Computed values

According to BEEF-vdW on rescaled rev-vdW-DF2 geometries, Pd in place of one Si atom 4.5 Å below the Mo/Si-terminated tetragonal MoSi2(110) surface (remark: the same calculation in rev-vdW-DF2 missed its lab check on pure metals) has a Pd-for-Si substitution energy vs. solid palladium and silicon of 2.43 eV.
At the RPBE on rescaled rev-vdW-DF2 geometries level, Pd-for-Si substitution at one site 5.4 Å below the Si-terminated C49-TiSi2(021) surface (a<c<b cell choice) (remark: the same calculation in rev-vdW-DF2 missed its lab check on pure metals; the real surface would probably be partly covered by its own adatoms) shows a Pd-for-Si substitution energy vs. solid palladium and silicon of 0.52 eV.